Simulation summary

| Crystal | Space group | Case | Method | Remark | Result |
|---|---|---|---|---|---|
| α-Al2O3 | R-3c | Si on Al's site next to Si on Al's site, charge -1, spin 1/2, about C3 symmetry | r2SCAN on HSE06 geometries | this charge is never the stable one | combined contribution of all aluminum atoms to the net spin magnetisation 0.06 electrons; combined contribution of all oxygen atoms to the net spin magnetisation 0.42 electrons; combined contribution of all silicon atoms to the net spin magnetisation 0.52 electrons |
| wurtzite AlN | P63mc | C on N's site next to S on N's site, charge +1, spin 1/2, about Cs symmetry | PBEsol on HSE06 geometries | - | combined contribution of all aluminum atoms to the net spin magnetisation 0.14 electrons; combined contribution of all carbon atoms to the net spin magnetisation 0.56 electrons; combined contribution of all nitrogen atoms to the net spin magnetisation 0.21 electrons; combined contribution of all sulfur atoms to the net spin magnetisation 0.09 electrons |